Simulation summary

LiAuS [Fddd], (100)-plane biaxial strain: +3% | PET-OMat-S+D3(BJ) (machine-learned potential) | energy relative to the unstrained structure 7.175 meV atom⁻¹ | half-trace of the in-plane stress tensor (compression negative) 1.763 GPa
LaLuCO [R3m], -3% uniaxial strain along [0001] | GGA-PBEsol (remark: without LO-TO splitting) | ω$_{max}$(Γ) 523 cm^-1